- amorphous HfO2 with 6.7 OH/nm², reaction C2H5S2* → C2H4S + S* + H* at a full inhibitor layer of 1,2-ethanedithiol (bound by ethanedithiol + OH* → C2H5S2* + H2O; 3.3 per nm²), 1.19 nm² of surface per supercell: r2SCAN+rVV10 (remark: this method missed its lab check on layers' densities and losses; one patch of a glass that a learned potential made) activation barrier 2.26 eV, ΔE_r (products adsorbed on the surface) 1.03 eV, ΔE_rxn to the separated products 1.77 eV, reaction energy for desorption of the gaseous product 0.75 eV